| Compound | Space group | System | Theory | Remark | Result |
|---|---|---|---|---|---|
| low-cristobalite SiO₂(101) (single-silanol coverage: 4.9 nm⁻²) | - | band of the Si-O stretch of O bonded to Si and Zn (one mode per cell) at the reacting site after the step Zn-O-H* + Hf(NMe2)4 → Zn-O-Hf(NMe2)3* + HNMe2 (earlier: ZnMe2 binds at O-H and loses Me as CH4, then H2O replaces the grafted group's Me with OH, releasing CH4), 1.6 nm² surface cell | r2SCAN+rVV10 | the product may have lower forms | average bond length for the stretching mode 1.580 angstrom; interatomic force constant along the bond axis, from the Cartesian Hessian 34.1 eV/Å²; participation of the named motion in the band 78 % |
| monoclinic HfO₂ | P2₁/c | N atom occupying an O lattice site adjacent to a vacant O site (NO–VO), 3-fold Hf-coordinated O site (mean distance 2.08 Å) and 3-fold Hf-coordinated O site (mean distance 2.08 Å), total magnetic moment 0 μB for q = +3 and 1 μB for q = +2, metastable configuration for q = +3 | DD-r2SCAN | a lower electronic state was found; one charge is never the lowest (negative U); such values missed their lab check | E_em for electron capture at q = +3 (vertical, if radiative) 1.13 eV |